DFT results

Sn2In, (001) film, roughly 7 Å in thickness, outermost Sn sites occupied by Si / HSE06 (remark: doubtful) / density of states N(E) averaged over approximately E_F ± 0.2 eV: 0.402 states/eV per atom
MgSr8Ba2 (C2/m, #12), (110) face, 18.2 Å thick / PBEsol / density of states N(E) averaged over approximately E_F ± 0.2 eV: 1.381 states/eV per atom
IrV3 (Fm-3m, #225), (110) face, 4.2 Å thick / r2SCAN+rVV10 / density of states N(E) averaged over approximately E_F ± 0.2 eV: 1.055 states/eV per atom
Ga2Ni2YMg (P-3m1, #164) / MS-B86bl / density of states N(E) averaged over approximately E_F ± 0.2 eV: 0.604 states/eV per atom
CoCr2B2 (P4/mbm, #127), (101) face, 5.2 Å thick / r2SCAN+rVV10 / density of states N(E) averaged over approximately E_F ± 0.2 eV: 0.555 states/eV per atom / spin polarization near E_F: 47.17 % / highest spin magnetic moment among all atomic sites: 3.120 μB
PdCoP (P4/nmm, #129) / r2SCAN+rVV10 / density of states N(E) averaged over approximately E_F ± 0.2 eV: 0.248 states/eV per atom
PtAuAg2 (R-3m), (11-20) surface, 8.4 Å film / r²SCAN (remark: doubtful) / density of states N(E) averaged over approximately E_F ± 0.2 eV: 0.579 states/eV per atom
Zr2Hf (P6/mmm, #191) / HISS / density of states N(E) averaged over approximately E_F ± 0.2 eV: 0.476 states/eV per atom / average v_F: 3.792 10⁵ m/s
AlGa2Ir3 (P4/mmm, #123) / HSE06 / density of states N(E) averaged over approximately E_F ± 0.2 eV: 0.199 states/eV per atom
AlCu8, (100) film, ~8 Å thick ({110} of the parent cubic lattice), outermost Cu replaced by Ni / SOGGA (remark: doubtful) / density of states N(E) averaged over approximately E_F ± 0.2 eV: 0.820 states/eV per atom
ZnFe5 (Cmmm, #65), (010) face, 5.9 Å thick / PBEsol / density of states N(E) averaged over approximately E_F ± 0.2 eV: 1.236 states/eV per atom / spin polarization near E_F: -44.96 % / highest spin magnetic moment among all atomic sites: 2.566 μB
Al3Co2RhHf3 (P-62m, #189), (10-10) face, 17.8 Å thick / r²SCAN / density of states N(E) averaged over approximately E_F ± 0.2 eV: 0.660 states/eV per atom
Ni2Ti6N (C2/m, #12) / r²SCAN / density of states N(E) averaged over approximately E_F ± 0.2 eV: 0.792 states/eV per atom
CuAu2Y3Mg3 (P-62m, #189), (10-10) face, 13.0 Å thick / r2SCAN+SOC / density of states N(E) averaged over approximately E_F ± 0.2 eV: 0.760 states/eV per atom
Sc5GeTe5 (C2/m, #12), (100) face, 18.1 Å thick / r2SCAN+SOC / density of states N(E) averaged over approximately E_F ± 0.2 eV: 0.397 states/eV per atom
Fe2Co2Ge, (0001) film, about 12 Å thick (on the ordered crystal's own axes) / PBEsol / density of states N(E) averaged over approximately E_F ± 0.2 eV: 0.627 states/eV per atom / spin polarization near E_F: -16.21 % / highest spin magnetic moment among all atomic sites: 2.880 μB